Calculated properties

ilmenite-type zinc metasilicate (R$\bar{3}$, rhombohedral)
functional: DD-RSH-CAM
calculated largest gap near E$_F$: 7.902 eV
calculated energy gap between occupied and unoccupied states: 7.902 eV

orthorhombic MgZn$_3$STe$_3$ (Amm2, orthorhombic), point defect $\mathrm{v_{S}}^{0}$, supercell size: 32 atoms
functional: DFT (r2SCAN)
calculated largest gap near E$_F$: 1.313 eV
calculated energy gap between occupied and unoccupied states: 1.313 eV

trigonal Pb$_6$S$_5$Te (P$\bar{3}$m1, trigonal)
functional: MVS
calculated largest gap near E$_F$: 0.649 eV
calculated energy gap between occupied and unoccupied states: 0.649 eV

hexagonal caesium arsenide (P6$_3$cm, hexagonal)
functional: hybrid DFT (HSE06)
calculated largest gap near E$_F$: 0.516 eV
calculated energy gap between occupied and unoccupied states: 0.516 eV

monoclinic KPbF$_2$Br (C2/c, monoclinic), point defect $\mathrm{Ba_{K}}$, 1-in-6 replacement
functional: hybrid DFT (HSE06)
calculated largest gap near E$_F$: 4.143 eV
calculated energy gap between occupied and unoccupied states: 0.000 eV

trigonal ZrPt$_2$S$_3$Se$_3$ (P3m1, trigonal), point defect $\mathrm{Te_{Se}}$ (site 2 of 3), 1-in-12 replacement
functional: HSE06+D3(BJ)
calculated largest gap near E$_F$: 0.303 eV
calculated energy gap between occupied and unoccupied states: 0.303 eV

monoclinic Mg$_2$ZnTe$_3$ (Cc, monoclinic), point defect $\mathrm{I_{Te}}$ (site 2 of 3), 16.7% I substitution
functional: hybrid DFT (HSE06)
calculated largest gap near E$_F$: 2.054 eV
calculated energy gap between occupied and unoccupied states: 0.000 eV

tetragonal MgInAlTe$_4$ (I$\bar{4}$, tetragonal), point defect $\mathrm{Ga_{In}}$, 1-in-5 replacement
functional: RS-DDH
calculated largest gap near E$_F$: 2.184 eV
calculated energy gap between occupied and unoccupied states: 2.184 eV